First-principles data

Compound & Symmetry & System & Method & Remark & Surface energy [J/m2] \\
\hline
trigonal NbZr$_{2}$N$_{3}$ & P$\bar{3}$m1, No. 164 & (10$\bar{1}$0) slab, 11.0 Å slab & PBE & doubtful: it includes the strain energy of another functional's geometry & 2.31 \\
Si3C2Ge & C2221 & (110) surface, 9.1 Å film & PBE & - & 1.18 \\
FeB-type TiSi & - & (010) slab, 9.1 Å slab & r2SCAN & doubtful: it includes the strain energy of another functional's geometry & 2.00 \\
monoclinic ZnMg$_{4}$O$_{5}$ & C2/m, No. 12 & (100) slab, 17.2 Å slab & MACE-MPA-0 (machine-learned potential) & - & 2.52 \\
orthorhombic Ti$_{2}$SO & Imm2, No. 44 & (010) slab, 9.2 Å slab & PBEsol & - & 1.87 \\
tetragonal RhIr$_{3}$ & I4/mmm, No. 139 & (100) slab, 5.7 Å slab & PBE & doubtful: it includes the strain energy of another functional's geometry & 2.82 \\
HfTa2ZrNbC5 & Imm2 & (010) surface, 9.0 Å film & MACE-MPA-0 (machine-learned potential) & - & 1.91 \\
orthorhombic CaC$_{2}$ & Cmcm, No. 63 & (001) slab, 9.5 Å slab & PBE & - & 0.91 \\